Simulation summary

According to RPBE-D3//r2SCAN+rVV10, SiH(NMe2)3 adsorbed on α-cristobalite SiO2(101) with 4.9 single silanols per nm² (undissociated, 0.61 molecules/nm²) (remark: the same calculation in r2SCAN+rVV10 missed its lab check) has an adsorption energy (negative if bound) of -0.88 eV.